Within r²SCAN, volume diffusion of Ru in fcc Cu (remark: this method missed its lab check) is found to have an Em of the Ru–vacancy complex on Cu sites of 1.26 eV.